Calculated properties

| formula | space group | case | functional | remark | result |
|---|---|---|---|---|---|
| OH-terminated α-cristobalite SiO2(101) bearing 4.9 single Si–OH groups per square nanometer | - | C atom (in C5H5Mn; bonded to H, 2 C and Mn; one of 5 alike) of the adsorbed product of the step O-H* + MnCp2 → O-Mn(C5H5)* + CpH, at a coverage of 0.61/nm² | r²SCAN on r²SCAN+rVV10 geometries | the product may have lower forms | initial-state Bader charge of C (no core hole) -0.10 e; net Bader charge of the core-ionized carbon atom, core-hole charge included -1.26 e; extra electrons in the adsorbate's Bader volumes with the core hole relative to the ground state (overestimate of charge transfer) 0.11; range of initial-state C 1s core-level shifts among like atoms (max − min) 0.15 eV |
| monoclinic hafnium oxide | P2_1/c | Mg_{Hf}-N_{O} associate, charge 0, spin 1/2, on the O site with 3 Hf at a mean 2.08 Å, about C1 symmetry, nucleus: N with 1 O at 1.37 Å, 2 Hf at 2.21 to 2.24 Å and 1 Mg at 2.37 Å, part of the defect and with the most spin | DD-PBE0 on HSE06 geometries | - | isotropic ¹⁴N hfcc 28.9 MHz; nitrogen-14 anisotropic hyperfine parameter (A∥ − a)/2 36.5 MHz; ¹⁴N quadrupole coupling constant e²qQ/h -6.66 MHz; spin-up minus spin-down electron count in the atom's Voronoi cell 0.703 electrons |
| CH3CH(CH3)NCHCH3(ads) → CH3CH(CH3)NCCH3(ads) + H(ads) on Al/Cu-terminated θ-CuAl2(101) | - | - | harmonic transition-state theory on r²SCAN+rVV10//rev-vdW-DF2 | the same calculation in rev-vdW-DF2 missed its lab check on barriers | log₁₀ of the forward rate constant kf (s⁻¹) at 200 °C 7.0; log₁₀ of the forward rate constant kf (s⁻¹) at 300 °C 8.2; log₁₀ of the forward rate constant kf (s⁻¹) at 400 °C 9.0; log10 of the reverse rate constant in s⁻¹ at 300 °C, per site at unit coverages 5.5; log10 of the reaction probability per gas-surface collision at 300 °C 0.0 |
| N(CH3)2-precovered (3.9 nm⁻²), Si-terminated TaSi2(10-12) with adsorbed TaCl5 | - | slab area 1.53 × 10⁻¹⁴ cm² per cell | r²SCAN+rVV10//rev-vdW-DF2 | the same calculation in rev-vdW-DF2 missed its lab check on clean surfaces | adsorption energy, with more negative values meaning stronger binding -0.70 eV |
| bare m-ZrO2(-111) surface | - | N atom (bonded to H and 2 C, and to Zr of the surface) of intact adsorbed HNMe2, at a coverage of 0.75/nm² | PBEsol ΔSCF on r²SCAN+rVV10 geometries | not checked against measurements | N 1s core-level shift relative to N bonded to H and 2 C in gas-phase HNMe2 0.16 eV |
| uncoated GaN(10-10) substrate | - | ordered monolayer of the thiol C7H8S (R-SH → RS* + H*, R = benzyl, H* on a surface anion), grafting density 2.43 molecules/nm², 2 per simulation cell | optB88-vdW on rev-vdW-DF2 geometries | not checked against measurements | reaction energy per molecule relative to the uncoated surface and gas-phase molecules (negative = favorable) -3.36 eV |
| O_i near the a-Al2O3/1L-MoS2 interface | - | 0.4 Å into the monolayer MoS2 from interface 1, bonded to 1 S at charge 0, bonded to 2 Al + 1 H at charge -2, Fermi level at the VBM of monolayer MoS2, against O2 molecules | r²SCAN+rVV10 | one site in one model; includes a wider rearrangement of the stack; the defect moves or rebonds away from this site; not converged with the cell's size; not checked against measurements | ΔHf (q = 0) -0.50 eV |
| iridium thermal ALD on the Ir(211) surface by alternating Ir(CH2CHCH2)(CO)3 and O3 pulses | - | doses: 10 Pa for 2 s then 100 Pa for 10 s, with 5 s purges | a mean-field microkinetic model on rev-vdW-DF2 (worse than guessing on published processes) | this model missed its lab check; every site acts as a step edge in the model; the precursor already loosens a ligand as it lands; the model has no sink for the precursor's carbon, so any that stays limits growth; no sign that the precursor is stable; crowding rests on a rough rule; saturation is unsure, as dense layers rebuild the surface; rests on which adsorbates are assumed to crowd each other; the precursor may go on decomposing, so the real window may end far lower; near this end, growth that counts as self-limited may still rise with the dose; near this end, the cycles swing, perhaps falsely, and their mean is taken | highest temperature of the ALD window, scanned from 50 to 400 °C 250 °C |
| reaction Ni(iPr-dad)2(g) + 9 HCHO(g) → Ni(s) + 7 CH3CCH(g) + 4 HCN(g) + 9 H2O(g) | - | iPr-dad: 1,4-diisopropyl-1,4-diazabutadiene | rev-vdW-DF2 | this method missed its lab check, putting depositions too far uphill | reaction energy without zero-point or thermal corrections 9.90 eV; Gibbs free energy of reaction at 200 °C and 1 bar partial pressure of each gas 1.18 eV; Gibbs free energy of reaction at 300 °C and 1 bar partial pressure of each gas -0.52 eV; Gibbs free energy of reaction at 400 °C and 1 bar partial pressure of each gas -2.20 eV |
| initially clean Al(110) surface with Cl at a coverage of 4.4 × 10¹⁴ cm⁻² | - | recoil ejection of AlCl from the surface, kick along the outward normal to the group fragment of 1 Al and 1 Cl as a whole with ligands that it shared with its neighbours, which has 7 Al-Al, 1 Al-Cl and 1 Cl-Al bonds to the surface and whose Al lies 2.12 Å below the highest atom, 0.90 nm² cell at 0 K | r²SCAN | - | mean length of its Al–Al bonds with the surface prior to the kick 2.85 angstrom; initial length of the Al–Cl bond to the surface 2.48 angstrom; initial length of the Cl–Al bond to the surface 2.27 angstrom; Al-Cl interatomic distance within the group, before the kick 2.47 angstrom; summed Bader atomic charges of the moiety before the momentum kick -0.20 e; initial Bader charge of the Al recoil atom 0.66 e |
| interstitial H in amorphous In2O3 (in cells of 150 atoms) | - | EF = E_CBM, μ = ½E(H2) | DD-PBE0 | a learned potential made the glass; not checked against measurements | standard deviation over samples of the lowest formation energy among all sites, charge +1 0.10 eV; SD over samples of E_f at the most stable site (q = -1, hydride only at q = -1) 0.23 eV |
| Zr(OH)3-OZr(OH)3 (ZrO2 cluster model) + F⁻ at TS1 of aqueous Zr-O bond cleavage | - | 2 further explicit waters, etchant at 1 mol/L, a path on which the metal first binds the new group; at this point: Zr-F forms | ωB97M-V/SMD//B3LYP-D4 | - | Zr–O(leaving group) Wiberg bond index 1.02; IAO-derived charge of the zirconium center 1.79 e; leaving O atom charge (IAO) -0.85 e; Zr-F WBO (bond being formed) 0.05 |
| GaAs(100)-(2×2) terminated by As dimers each carrying one H | - | etch step *Ga + *AsH + HF(g) + HF(g) → *Ga-F + *AsH-H + HF(g) (HF splitting its H-F bond over Ga and AsH, with a second HF as the proton's relay), periodic surface cell, 1.28 nm² in area | transition-state theory on rev-vdW-DF2//r²SCAN+rVV10 | not checked against measurements | log10 k (k in s⁻¹) at 25 °C, starting from the adsorbed state -2.4; log10 k (k in s⁻¹) at 250 °C, starting from the adsorbed state 3.8; log10 k (k in s⁻¹) at 600 °C, starting from the adsorbed state 7.2 |
| gas-phase dissociation TePhCl → TePh + Cl | - | - | CCSD(T)//ωB97X-D3(BJ) | not checked against measurements | ΔE_diss(0 K) 2.56 eV |
| tetragonal (P42/nmc) HfO2 with La on 3.12% of the cation sites and V on 3.12% of the cation sites | - | stress-free, one quasi-random Hf30LaVO64 cell | HSE06 on r²SCAN+rVV10 geometries | the same calculation in r2SCAN+rVV10 missed its lab check; the tetragonal cell is distorted, and is tetragonal only on average | ΔE relative to the polar Pca2_1 phase 18.8 meV per formula unit |
| vacancy on the Si site near the interface of SiO2 and relaxed Si0.75Ge0.25 (001) | - | 7.9 Å inside Si0.75Ge0.25 measured from interface 1, 1 Ge + 3 Si first neighbours, Fermi energy at the top of the Si0.75Ge0.25 valence band, μ_Si referenced to Si | HISS | one site in one model; the defect moves or rebonds away from this site; not checked against measurements | ΔHf (q = -1) 5.11 eV |
| a single Ta adatom on Au(111) under 1.5% of biaxial tension | - | - | transition-state theory on r²SCAN+rVV10 | not checked against measurements; the adatom is metastable, as it's lower once it enters or rearranges the surface; the prefactor is assumed, and may be tenfold off; only a scale, as the barrier is under 3 kT | adatom-surface atom exchange rate per path at 250 °C 7e+11 s⁻¹; adatom-surface atom exchange rate per path at 400 °C 1.7e+12 s⁻¹ |
| a-InGaZnO (In:Ga:Zn = 2:1:2) | - | O atom (neighbours Ga at 1.88 Å (which has 4 O), In at 2.06 Å (5 O), In at 2.30 Å (6 O); 2.24 Å from the defect) at an O vacancy (charge +2; the missing O was bonded to 2 In and 1 Ga; nearest metals Ga at 2.0 Å, In at 2.2 Å, In at 2.5 Å, Ga at 3.3 Å and Zn at 3.6 Å) | HSE06 on r²SCAN geometries | such values missed their lab check; a learned potential made the glass; includes a lasting rearrangement of the glass | ¹⁷O NMR quadrupolar coupling parameter C_Q 2.69 MHz; η (EFG) 0.32 |
| amorphous In-Zn-O with In:Zn = 1:1 | - | O atom (bonded to 3 In and 1 Zn at 2.08 to 2.19 Å), pristine, quenched model 7 | r²SCAN | such values missed their lab check; a learned potential made the glass | ¹⁷O NMR quadrupolar coupling parameter C_Q 3.38 MHz; η (EFG) 0.30 |
| Ru(EtCp)2 adsorbed on fluorinated rutile TiO2(110), with 5.2 terminal F and 5.2 bridging F per nm² | - | molecular adsorbate, areal density 0.87 nm⁻² | RPBE-D3//r²SCAN+rVV10 | not checked against measurements; the gap nearly closes, so it's sensitive to the cell and method; depends on the slab's thickness; the surface is metastable, as it has a lower form | Ead (negative values indicate attraction to the surface) -1.38 eV |
| AlN (aluminum nitride) | - | Re_{Al}, net spin moment: 1 μB for charge -1, 0 μB for charge -2, metastable defect configuration for charge -1 | HISS | a lower electronic state was found; such values missed their lab check | Eem for electron capture at q = -1 (vertical, if radiative) 0.41 eV; vertical optical ionization energy, electron to the conduction band, initial charge state -2 2.33 eV; classical (Franck-Condon) emission energy for radiative hole capture at charge -2 4.28 eV; E_abs for hole photoemission to the valence band from q = -1 (vertical) 6.20 eV |
| α-alumina | R-3c | Cl_{O}-Ga_{Al} associate, charge 0, spin 1/2, about C1 symmetry, nucleus: Ga with 3 O at 1.90 to 2.03 Å and 1 Cl at 2.43 Å, part of the defect and with the most spin | HSE | this charge is never the stable one; the isotropic part lacks core polarization | smallest-magnitude principal value of the ⁶⁹Ga hyperfine tensor 8746 MHz; middle principal value of A(⁶⁹Ga) by magnitude 8751 MHz; principal value of A(⁶⁹Ga) with the greatest magnitude 8767 MHz |
| tetragonal PbTiO3 | P4mm | vanadium (V, which isn't a vacancy) on Pb's site | DD-RSH-CAM | - | minimum V–O interatomic distance in charge state -1 2.01 angstrom; vanadium displacement from the lattice site in the -1 charge state 0.83 angstrom |
| HfN | Fm-3m | dissolved Ge, rich limits set by the pure elements or spontaneous vacancies, ignoring other compounds | RPBE on r²SCAN geometries | not checked against measurements | equilibrium Ea for interstitial diffusion from the ground-state site, Hf-rich 8.29 eV; equilibrium Ea for interstitial diffusion from the ground-state site, N-rich 7.67 eV |